Calculated properties

Q: What does r2SCAN+rVV10 give for Zr5P2Te4 [R-3m]?
A: The mean Bader basin volume (Zr) is 14.9 Å³, the mean Bader basin volume (P) is 24.0 Å³ and the mean Bader basin volume (Te) is 34.2 Å³.

Task: estimate the DFT-r2SCAN result for ScPd₅Te [P4/mmm] (remark: metallic, and in good metals electrons carry most of the heat).
Answer: bulk over shear modulus 3.19, longitudinal sound speed 4.49 km/s, transverse sound speed 2.11 km/s, mean sound speed 2.37 km/s, Debye temperature 273 K and minimum lattice thermal conductivity 0.72 W/(m K)

Q: What does r2SCAN+rVV10 give for C8H16N2O6Zn [P21/c]?
A: The electron mass (at 11° from c) is 4.3 m_e, the electron mass (along b) is 6.2 m_e and the electron mass (at 11° from the normal to the bc plane) is 6.8 m_e.

Task: estimate the DFT-r2SCAN result for LaCo₂Si [Cmcm].
Answer: interband ε2 (3 eV) 12 and interband ε2 (5 eV) 7.0

Task: estimate the r2SCAN+rVV10 result for C8H12ClN3O [P-1].
Answer: volume 9.1 Å³/atom

Q: What does DFT-r2SCAN give for SrZrO₂S [P4mm]?
A: The volume is 18.5 Å³/atom.

Q: What does DFT-r2SCAN give for Gd3OsO7 [Amm2]?
A: The mean Bader charge (Gd) is 2.17 e, the mean Bader charge (Os) is 2.36 e and the mean Bader charge (O) is -1.27 e.

Task: estimate the r2SCAN+rVV10 result for TaNi₂Te₃ [P2₁/m].
Answer: unscreened plasma energy of free electrons 1.96 eV, least unscreened plasma energy over polarisations 0.65 eV, sunlight absorbed by an opaque piece 58 %, daylight through a 10 nm film 32 % and mean interband ε2 from 800 to 2500 nm 11

Q: What does DFT-r2SCAN give for CaCuGe [P6₃/mmc]?
A: The permittivity at 633 nm (ε1) is 0.53 and the permittivity at 633 nm (ε2) is 15.

Task: estimate the DFT-r2SCAN result for YbAuIn₂ [Cmcm].
Answer: mean Bader basin volume (Yb) 17.9 Å³, mean Bader basin volume (Au) 27.2 Å³ and mean Bader basin volume (In) 23.8 Å³

Q: What does r2SCAN+rVV10 give for Tl2ReI2Br4 [C2/m]?
A: The energy above hull is 1 meV/atom, the cohesive energy is 3.00 eV/atom, the density is 6.71 g/cm³ and the formation energy with spin-orbit coupling is -0.556 eV/atom.

Task: estimate the r2SCAN+rVV10 result for MnTaTe₄ [P2/m].
Answer: volume 27.9 Å³/atom